First-principles data

MgS2 (R-3m); DFT (PBE); calculated band gap: 0.92 eV
Sn2BiSb3Te8 (Pm), 2D slab, 2-layer stack; rev-vdW-DF2; VBM depth below vacuum: 4.91 eV
Re3Ir(100) slab (I4/mmm), slab thickness = 5.8 Å; DFT (PBEsol); E_surf: 4.06 J/m2
HfWN2 (P-6m2); DFT (PBE); heat of formation: -0.89 eV/atom
ordered Al0.25Ga0.75N(010) slab (Cm), slab thickness = 7.9 Å; DFT (PBEsol); VBM depth below vacuum: 5.82 eV
ScInO3 (R3c); DFT (r2SCAN); cell volume per atom: 12.2 Å³/atom
ordered MgS0.5Se0.5 (P-4m2), neutral vacancy on the magnesium sublattice, vs. pure elements, 32 atoms/cell; PET-OMat-S+D3(BJ) (machine-learned potential); formation energy E_f: 5.30 eV
D019 Ni3Sn(0001) slab, slab thickness = 4.2 Å; DFT (PBEsol); nearest-neighbor distance averaged over all atoms: 2.470 Å; film thickness measured between the outermost atomic centers: 2.575 Å; shortest interatomic contact: 2.414 Å
VMoGe4 (P21/m); PET-MAD-S 1.6 (machine-learned potential); wavenumber of the lowest-lying optical phonon at the Brillouin zone centre (negative if imaginary): 94.33 cm^-1
ordered PbS0.25Se0.5Te0.25 (Pmmm), bromine replacing sulfur, 1/4 substitution; MACE-MPA-0 (machine-learned potential); substitutional energy: -0.33 eV
AuCu (P-6m2), (11-20) surface, 5.7 Å film; DFT (r2SCAN); electron work function: 4.90 eV
In2GaSb3 (P3m1), neutral vacancy on the indium sublattice (site 2 of 2), 24 atoms per supercell; DFT (PBEsol); near-Fermi-level density of states (DOS, window half-width ≈ 0.4 eV): 0.348 states/eV per atom